Computed values

Ba2GeSe2S2 (P21/m) by r2SCAN+rVV10 => electron effective mass along b 0.40 m0, electron effective mass along an axis tilted 6 degrees from [10−1] 0.64 m0, electron effective mass along an axis tilted 13 degrees from [101] 1.8 m0
K2NpS6Y2 (C2/m, #12) by HSE06 hybrid DFT => computed minimum direct energy gap 3.07 eV
Ac2CoO6Sn (C2/m, #12) by r2SCAN+U => average spin moment per Co atom including induced moments 3 μB
Ga2O14P4Sr (P-1, #2) by HSE06 hybrid DFT => computed minimum direct energy gap 6.79 eV, computed band gap with SOC 6.72 eV
Gd2Ni2Cu (Immm) by r2SCAN meta-GGA => DOS(EF) 0.72 per eV per atom
AgRuSbO6 (C2/c) by r2SCAN meta-GGA => single-crystal elastic constant C46 4.5 GPa
Br2CuFK (P21/m, #11) by r2SCAN+rVV10 => mh* (∥ b) 1.1 m0, hole mass 2° off the c-axis 14 m0
CaPu2SrTe4 (P2/m, #10) by r2SCAN+rVV10 => net magnetic moment μ 0.0 μ_B/atom
yttrium oxyborate (Y3BO6) (Cmc21, #36) by r2SCAN meta-GGA => single-crystal elastic constant C44 66.5 GPa, single-crystal elastic constant C55 66.2 GPa, single-crystal elastic constant C66 52.3 GPa
Ag10BaSr (Pmmm, #47) by r2SCAN meta-GGA => imaginary part of the interband dielectric function at 0.5 eV 53, imaginary part of the interband dielectric function at 0.75 eV 28, imaginary part of the interband dielectric function at 1 eV 21, imaginary part of the interband dielectric function at 1.25 eV 16, imaginary part of the interband dielectric function at 1.5 eV 14, imaginary part of the interband dielectric function at 2 eV 6.7
BN2Na3 (P21/c, #14) by r2SCAN shifted to the HSE06 gap => refractive index (589 nm, 3° from c) 1.72, b-axis refractive index at 589 nm 1.83, refractive index at 589 nm nearly normal to the bc plane 1.89
C32H26N2O2S4 (P-1, #2) by r2SCAN+rVV10 => electron effective mass at 7° from the c axis 3.2 m0, electron effective mass at 2° from the b axis 11 m0, effective mass of electrons at an angle of 7° to the normal of the (100) plane 36 m0
MnNa3Se6Ti2 (P-1, #2) by r2SCAN meta-GGA => Vzz at the Mn nucleus 2.36 ×10²¹ V/m², asymmetry parameter η of the Mn EFG tensor 0.18, absolute value of the nuclear quadrupole coupling constant of manganese 18.9 MHz, highest Mn NQR frequency 5.62 MHz, Vzz at the Ti nucleus 2.43 ×10²¹ V/m², asymmetry parameter η of the Ti EFG tensor 0.84
CaPt2ScZn (I-4m2, #119) by r2SCAN meta-GGA => unscreened free-carrier plasma energy ħω_p 4.11 eV, lowest bare plasma energy over all polarisations 3.78 eV, energy of the lowest plasmon mode 11.37 eV, solar-weighted absorptance of an optically thick sample 47 %, visible light transmittance of a 10 nm film 37 %, energy width ΔE of the hyperbolic window 0.00 eV
C24H24B2O6 (P-1, #2) by r2SCAN+rVV10 => shear modulus G 7.8 GPa, Young's modulus (Y) 19.9 GPa, lateral contraction ratio ν 0.28, ρ_calc 1.45 g cm⁻³, bulk modulus of elasticity 11.9 GPa, universal anisotropy 8.6
BiVSbO6 (C2/c) by HSE06 hybrid DFT => computed minimum direct energy gap 2.26 eV, computed band gap with SOC 2.16 eV